perovskite BaZrO3 with 1 Y for Zr and 1 Nb for Zr in 8 formula units, lowest arrangement found, stress-free, space group P4/m by r²SCAN+rVV10 (remark: not checked against measurements) → average bond length at the Y sites 2.210 Å, length of the shortest bond to any yttrium atom 2.190 Å, effective coordination number (ECoN) of Y 6, max. Y displacement from ideal site 0.00 Å, max. O displacement from ideal site 0.30 Å